DFT results

TiSiO4 [F-43m] by PET-OMat-S (machine-learned potential) → mean atomic volume 21.0 Å3/atom
ordered In0.625Ga0.375Te [C2] by r²SCAN → mean atomic volume 32.0 Å3/atom
SnO, sheet, +2.4% uniaxial strain along a shortest lattice vector by r²SCAN → calculated band-gap energy 3.35 eV
Ga2SeS [P-6m2], -2.4% biaxial strain in the (0001) plane by GLLB-SC → harmonic mean of the directional hole effective masses 0.474 m_e